transition-state theory on r2SCAN+rVV10 gives the reaction Ru(EtCp)2 → C14H17Ru* + H* (by C-H scission, with the H going to the surface's N; Ru(EtCp)2 = bis(ethylcyclopentadienyl)ruthenium) on clean TiN(100) (1.16 nm² surface unit cell, gas-phase pressure of 10 Pa) (remark: this method missed its lab check on sticking probabilities; crowded by its periodic images; its electronic state is in doubt; with estimated vibrations) a lg(A/s⁻¹) for the forward reaction of the adsorbed reactant, T = 250 °C of 13.2 and a log10 of the rate constant from the adsorbed state in s⁻¹ at 250 °C of 5.4.

transition-state theory on r2SCAN+rVV10 gives the reaction [C2H6N]* + HfCpCl3 → Cl* + [C2H6N]Hf(C5H5)Cl2 (HfCpCl3 = trichloro(cyclopentadienyl)hafnium) at a full inhibitor layer of bis(dimethylamino)dimethylsilane (bound by SiMe2(NMe2)2 → SiC4H12N* + C2H6N*; 1.3 per nm²) on clean (110) facet of W (1.48 nm² surface unit cell, gas-phase pressure of 10 Pa) (remark: not checked against measurements; a higher saddle may lie on the way; from a constrained structure, not a true saddle; the top may be a constrained point on the way into the layer; with estimated vibrations) a lg(A/s⁻¹) for the forward reaction of the adsorbed reactant, T = 250 °C of 12.2 and a log10 of the rate constant from the adsorbed state in s⁻¹ at 250 °C of -6.2.

transition-state theory on r2SCAN+rVV10 gives the reaction AlMe2(OiPr) → AlMe(OiPr)* + Me* (AlMe2(OiPr) = isopropoxodimethylaluminium) at a full inhibitor layer of acetic acid (bound by AcOH → C2H3O2* + ½ H2; 7.6 per nm²) on clean (0001) facet of Ru (1.57 nm² surface unit cell, gas-phase pressure of 10 Pa) (remark: not checked against measurements; from a constrained structure, not a true saddle; with estimated vibrations) a lg(A/s⁻¹) for the forward reaction of the adsorbed reactant, T = 250 °C of 13.1 and a log10 of the rate constant from the adsorbed state in s⁻¹ at 250 °C of -29.6.

transition-state theory on r2SCAN+rVV10 predicts that the reaction O-[C3H9Si]* + MoO2Cl2 → O-MoOCl2(O[C3H9Si])* at a full inhibitor layer of (dimethylamino)trimethylsilane (bound by SiMe3(NMe2) + H* → SiC3H9* + C2H7N; 2.5 per nm²) on α-cristobalite SiO2(101) with 4.9 single silanols per nm² (1.63 nm² cell, gas at 10 Pa) (remark: not checked against measurements; with estimated vibrations) has a lg(A/s⁻¹) for the forward reaction of the adsorbed reactant, T = 400 °C of 10.6 and a log10 of the rate constant from the adsorbed state in s⁻¹ at 400 °C of -2.8.

transition-state theory on r2SCAN+rVV10 gives the reaction [C4H9S]* + Ru(EtCp)2 → EtCp* + [C4H9S]Ru(EtCp)* (Ru(EtCp)2 = bis(ethylcyclopentadienyl)ruthenium) at a full inhibitor layer of butanethiol (bound by BuSH + OH* → C4H9S* + H2O; 3.0 per nm²), less one molecule per cell, on hydroxylated monoclinic ZrO<sub>2</sub> (-111) surface with a bridging OH density of 4.5 nm⁻² (1.33 nm² surface unit cell, gas-phase pressure of 10 Pa) (remark: not checked against measurements; from a constrained structure, not a true saddle; with estimated vibrations) a lg(A/s⁻¹) for the forward reaction of the adsorbed reactant, T = 250 °C of 12.5 and a log10 of the rate constant from the adsorbed state in s⁻¹ at 250 °C of -7.6.

transition-state theory on r2SCAN+rVV10 predicts that the reaction RuO4 → RuO4* (in which the surface's Si-N bond parts) at a full inhibitor layer of methanesulfonic acid (bound by MeSO3H + NH2* → CH3SO3* + NH3; 3.4 per nm²), less one molecule per cell, on amorphous Si3N4 with 4.3 NH2 and 4.3 NH per nm² (1.16 nm² cell, gas at 10 Pa) (remark: not checked against measurements; a structure isn't fully relaxed; from a constrained structure, not a true saddle; its edge-sharing tetrahedra may be unusually reactive; one patch of a glass that a learned potential made; the slab has a lower form; with estimated vibrations) has a lg(A/s⁻¹) for the forward reaction of the adsorbed reactant, T = 250 °C of 12.3 and a log10 of the rate constant from the adsorbed state in s⁻¹ at 250 °C of -22.9.

transition-state theory on r2SCAN+rVV10 gives the reaction O-[C6H15Si]* + MoCl5 → O-MoCl4* + [C6H15Si]Cl at a full inhibitor layer of butyl(dimethylamino)dimethylsilane (bound by SiMe2(nBu)(NMe2) + H* → SiC6H15* + C2H7N; 2.7 per nm²), less one molecule per cell, on a-Al<sub>2</sub>O<sub>3</sub> slab with 7.2 surface OH per nm² (1.11 nm² surface unit cell, gas-phase pressure of 10 Pa) (remark: not checked against measurements; from a constrained structure, not a true saddle; one patch of a glass that a learned potential made; the reference layer relaxed to a lower form; the slab has a lower form; the true top may be higher; with estimated vibrations) a lg(A/s⁻¹) for the forward reaction of the adsorbed reactant, T = 400 °C of 13.2 and a log10 of the rate constant from the adsorbed state in s⁻¹ at 400 °C of 0.2.

transition-state theory on r2SCAN+rVV10 gives the reaction toluidine → C7H8N* + H* (by N-H scission; toluidine = p-toluidine) on bare Cu(111) (0.88 nm² cell, gas at 10 Pa) (remark: this method missed its lab check on sticking probabilities) a lg(A/s⁻¹) for the forward reaction of the adsorbed reactant, T = 250 °C of 12.6 and a log10 of the rate constant from the adsorbed state in s⁻¹ at 250 °C of 1.9.

transition-state theory on r2SCAN+rVV10 predicts that the reaction O-H* + Hf(MeCp)2Me(OMe) → O-Hf(MeCp)2Me* + MeOH (Hf(MeCp)2Me(OMe) = methoxo(methyl)bis(methylcyclopentadienyl)hafnium) at a full inhibitor layer of butylphosphonic acid (bound by BuPO3H2 + OH* → PC4H10O3* + H2O; 3.3 per nm²), less one molecule per cell, on a-HfO<sub>2</sub> slab with 6.7 surface OH per nm² (1.19 nm² surface unit cell, gas-phase pressure of 10 Pa) (remark: not checked against measurements; from a constrained structure, not a true saddle; one patch of a glass that a learned potential made; with estimated vibrations) has a lg(A/s⁻¹) for the forward reaction of the adsorbed reactant, T = 250 °C of 10.8 and a log10 of the rate constant from the adsorbed state in s⁻¹ at 250 °C of 0.2.

transition-state theory on r2SCAN+rVV10 predicts that the reaction O-H* + Ru(C6H6)(chd) → O-Ru(chd)(C6H6·H)* (Ru(C6H6)(chd) = (benzene)(1,3-cyclohexadiene)ruthenium) on amorphous TiO2 with 4.1 OH per nm² (1.46 nm² cell, gas at 10 Pa) (remark: this method missed its lab check on sticking probabilities; a lower path may exist; one patch of a glass that a learned potential made; with estimated vibrations) has a lg(A/s⁻¹) for the forward reaction of the adsorbed reactant, T = 250 °C of 11.8 and a log10 of the rate constant from the adsorbed state in s⁻¹ at 250 °C of -0.9.

transition-state theory on r2SCAN+rVV10 predicts that the reaction [C4H9O3P]H* + Mo(NtBu)2(NMe2)2 → [C4H9O3P]Mo(NtBu)2(NMe2)* + HNMe2 (Mo(NtBu)2(NMe2)2 = bis(tert-butylimido)bis(dimethylamido)molybdenum) at a full inhibitor layer of butylphosphonic acid (bound by BuPO3H2 → PC4H10O3* + ½ H2; 5.9 per nm²) on clean (110) facet of Mo (1.54 nm² surface unit cell, gas-phase pressure of 10 Pa) (remark: not checked against measurements; from a constrained structure, not a true saddle; with estimated vibrations) has a lg(A/s⁻¹) for the forward reaction of the adsorbed reactant, T = 250 °C of 9.5 and a log10 of the rate constant from the adsorbed state in s⁻¹ at 250 °C of -50.3.

transition-state theory on r2SCAN+rVV10 predicts that the reaction [C6H6N]* + Hf(NMe2)4 → NMe2* + [C6H6N]Hf(NMe2)3 (Hf(NMe2)4 = tetrakis(dimethylamido)hafnium) at a full inhibitor layer of aniline (bound by aniline → C6H6N* + ½ H2; 4.3 per nm²) on bare NiAl(110) (0.92 nm² cell, gas at 10 Pa) (remark: not checked against measurements; an inhibitor lifts off the surface, over an unknown barrier; from a constrained structure, not a true saddle; its electronic state is in doubt; with estimated vibrations) has a lg(A/s⁻¹) for the forward reaction of the adsorbed reactant, T = 250 °C of 8.5 and a log10 of the rate constant from the adsorbed state in s⁻¹ at 250 °C of -35.6.

transition-state theory on r2SCAN+rVV10 predicts that the reaction Ru(tmm)(CO)3 → Ru(tmm)(CO)2* + CO* (Ru(tmm)(CO)3 = tricarbonyl(trimethylenemethane)ruthenium) on bare Co(0001) (0.84 nm² cell, gas at 10 Pa) (remark: this method missed its lab check on sticking probabilities; the adsorbed molecule has a nearly broken bond) has a lg(A/s⁻¹) for the forward reaction of the adsorbed reactant, T = 250 °C of 13.5 and a log10 of the rate constant from the adsorbed state in s⁻¹ at 250 °C of 10.5.